According to r²SCAN, rhombohedral Au2Pb5 [R-3m] has a V/N of 29.2 Å3/atom.
According to rVV10, monoclinic ReS6V2 [Cm] has a V/N of 17.5 Å3/atom.